Calculated properties

Crystal & Space group & Method & Calculated energy gap [eV] \\
\hline
tetragonal rubidium tetrachlorozincate & No. 139 & HSE06 & 4.80 \\
orthorhombic In$_{4}$AlSb$_{3}$As$_{2}$ & No. 44 & HSEsol & 0.56 \\